{"compound": "CrB-type niobium monoboride", "system": "(111)-oriented surface", "method": "DFT (r2SCAN)", "vacuum work function [eV]": 4.17, "experiment": "NbB (Cmcm): work function = 3.61 eV (298 K)"}
{"compound": "Sr2BiRhO6", "space_group": "C2/m, no. 12", "method": "Meep, on r2SCAN with the gap of HSE06", "extinction ratio of the wire-grid polarizer at 248 nm [dB]": 10.5, "wire grid polariser transmission at 248 nm [%]": 65}